{"compound": "V4Mn", "space_group": "#87", "method": "DFT-HSE06", "remark": "without LO-TO splitting", "maximum zone-center phonon frequency (no LO-TO splitting) [cm⁻¹]": 335}